{"compound": "monoclinic Ga₄Mn₂MoTa₅C₄", "space_group": "No. 8", "system": "dopants on mutually distant sites", "method": "DFT (PBEsol)", "d_min(Mo–Mo) [Å]": 5.285}
{"compound": "triclinic W₅MoTa₁₂", "space_group": "No. 2", "system": "dopants on mutually distant sites", "method": "r2SCAN meta-GGA", "d_min(Mo–Mo) [Å]": 4.628}
{"compound": "monoclinic MoGe₅N₈", "space_group": "No. 6", "system": "middle pair", "method": "r2SCAN meta-GGA", "d_min(Mo–Mo) [Å]": 3.395}
{"compound": "monoclinic W₅MoS₃Te₉", "space_group": "No. 8", "system": "dopants on mutually distant sites", "method": "r²SCAN+rVV10", "d_min(Mo–Mo) [Å]": 7.476}